Calculated properties

* rutile SnO2 [P4_2/mnm, tetragonal], iron interstitial defect, q = +2, 4 unpaired spins: PBEsol iron–oxygen distance for the 2 closest oxygen neighbors 1.90 angstrom, Fe–O bond-stretching stiffness for each of the 2 O atoms closest to Fe 11.6 eV/Å², distance from Fe to each of its 3rd to 6th closest O neighbors 2.20 angstrom, radial force constant per pair for the 3rd to 6th shortest Fe–O distances 1.7 eV/Å², iron–tin distance for the 2 closest tin neighbors 2.63 angstrom, Fe–Sn bond-stretching stiffness for each of the 2 Sn atoms closest to Fe 6.0 eV/Å²
* α-Ga2O3 [R-3c, rhombohedral], substitutional iron impurity at the gallium site, q = +2, 3 unpaired spins: r2SCAN iron–oxygen distance for the 3 closest oxygen neighbors 1.81 angstrom, Fe–O bond-stretching stiffness for each of the 3 O atoms closest to Fe 10.1 eV/Å², distance from Fe to each of its 4th through 6th closest O neighbors 1.95 angstrom, k_stretch(Fe–O) for the 4th–6th nearest O 4.1 eV/Å²